PBEsol run on Zr3Ir6FeCo2 in C2/m (remark: not the ground state) finished: mean distance from Co to its 12 nearest neighbours = 2.733 Å, mean distance from Fe to its 12 nearest neighbours = 2.740 Å
r2SCAN run on FeCo2Ni5 in P2/m finished: mean distance from Co to its 12 nearest neighbours = 2.475 Å, mean distance from Fe to its 12 nearest neighbours = 2.484 Å